Calculated properties

With r²SCAN, we obtain for Y2Rh5As2 in P4/mmm a density of states within about 0.4 eV of the Fermi level of 0.519 states/eV per atom.

Calculations on V5S4 in I4/m with HSE06 yield a density of states within about 0.4 eV of the Fermi level of 0.384 states/eV per atom.

Calculations on a neutral lanthanum monovacancy in BaLa2Pt in R-3m (periodic cell with 28 atoms) with PBEsol yield a density of states within about 0.4 eV of the Fermi level of 1.289 states/eV per atom.

Calculations on lithium incorporated on the palladium sublattice (8-fold site) in Sr2CaPd3Sb4 in C222 (site fraction 1/9) with r²SCAN yield a density of states within about 0.4 eV of the Fermi level of 0.407 states/eV per atom.

Calculations on a neutral yttrium monovacancy (site 1 of 3) in Y5ZrSb6 in C2/m (periodic cell with 36 atoms) with HSE06 yield a density of states within about 0.4 eV of the Fermi level of 0.159 states/eV per atom.

With HSE06, we obtain for a neutral indium-on-calcium antisite in Ca2Cu3InGa4 in P-4m2 (periodic cell with 30 atoms) a density of states within about 0.4 eV of the Fermi level of 0.337 states/eV per atom.

Calculations on sulfur incorporated on the selenium sublattice (site 3 of 3) in Sc6BSe5 in C2/m (site fraction 1/15) with r²SCAN yield a density of states within about 0.4 eV of the Fermi level of 0.430 states/eV per atom.

Calculations on a neutral iridium-on-germanium antisite (site 3 of 3) in Ir5Ge7 in I4mm (periodic cell with 36 atoms) with SCAN+rVV10 yield a density of states within about 0.4 eV of the Fermi level of 0.375 states/eV per atom.

With r²SCAN+SOC, we obtain for TaRu2RhAl2 in P4mm a density of states within about 0.4 eV of the Fermi level of 0.537 states/eV per atom.

Calculations on mercury incorporated on the aluminum sublattice in PdAl2 in Fm-3m (site fraction 1/32) with SOGGA (remark: doubtful) yield a density of states within about 0.4 eV of the Fermi level of 0.350 states/eV per atom.

Calculations on calcium incorporated on the niobium sublattice in D022 NbPd3 (site fraction 1/9) with r²SCAN+SOC yield a density of states within about 0.4 eV of the Fermi level of 0.453 states/eV per atom.

With HSE06, we obtain for a neutral platinum-on-palladium antisite (site 2 of 7) in PtPd14Bi in Amm2 (periodic cell with 32 atoms) a density of states within about 0.4 eV of the Fermi level of 1.076 states/eV per atom.

With PBEsol, we obtain for a neutral Ta vacancy in K3Ta2FeO9 in P-3m1 (30-atom cell) (remark: doubtful: the cell isn't fully relaxed) a density of states within about 0.4 eV of the Fermi level of 0.379 states/eV per atom, a spin polarisation near the Fermi level of -55.99 %, a net spin moment of the cell of 11 μB and a largest spin moment on one atom of 2.084 μB.

Calculations on a neutral sulfur monovacancy (site 4 of 4) in Hf2ZrTaS8 in P2/m (periodic cell with 24 atoms) with GAM yield a density of states within about 0.4 eV of the Fermi level of 0.264 states/eV per atom.

Calculations on MoRu5Co in P3m1 with WC yield a density of states within about 0.4 eV of the Fermi level of 0.974 states/eV per atom, a spin polarisation near the Fermi level of -1.62 % and a largest spin moment on one atom of 1.136 μB.

With AM05, we obtain for RuRhAl2 in Fm-3m (remark: doubtful) a density of states within about 0.4 eV of the Fermi level of 0.423 states/eV per atom.

Calculations on CuIrIn4 in P4/mmm with r²SCAN+D3(BJ)-ATM+SOC yield a density of states within about 0.4 eV of the Fermi level of 0.404 states/eV per atom.

Calculations on scandium incorporated on the molybdenum sublattice in WC-type MoN in P-6m2 (doped with 25% scandium) with LDA yield a density of states within about 0.4 eV of the Fermi level of 0.296 states/eV per atom.

Calculations on a neutral zirconium-on-calcium antisite in Ca2ZrPd9 in P4/mmm (periodic cell with 24 atoms) with r²SCAN yield a density of states within about 0.4 eV of the Fermi level of 0.528 states/eV per atom.

Calculations on a neutral titanium monovacancy in TiMoAl6 in P4/mmm (periodic cell with 32 atoms) with r²SCAN+SOC yield a density of states within about 0.4 eV of the Fermi level of 0.340 states/eV per atom.

With r²SCAN+D3(BJ), we obtain for Nb3CN2 in P-6m2 a density of states within about 0.4 eV of the Fermi level of 0.382 states/eV per atom.

With LDA, we obtain for Ba4Mg3Cd in Im-3m a density of states within about 0.4 eV of the Fermi level of 0.940 states/eV per atom.

Calculations on hafnium incorporated on the titanium sublattice in TiIrSi in Pnma (doped with 25% hafnium) with rSCAN yield a density of states within about 0.4 eV of the Fermi level of 0.567 states/eV per atom.

With r²SCAN, we obtain for a neutral cobalt monovacancy (site 2 of 2) in IrRhCo2 in I-4m2 (periodic cell with 36 atoms) a density of states within about 0.4 eV of the Fermi level of 1.131 states/eV per atom, a spin polarisation near the Fermi level of -17.99 %, a net spin moment of the cell of 40.27 μB and a largest spin moment on one atom of 2.095 μB.